Calculated properties

| Formula | Space group | Functional | Mixing energy relative to RbKCa₂Sb₂ and RbKSr₂Sb₂ in the P4mm structure [meV per atom] |
|---|---|---|---|
| RbKSrCaSb₂ | Pmm2 | PET-OMat-S (machine-learned potential) | 8.911 |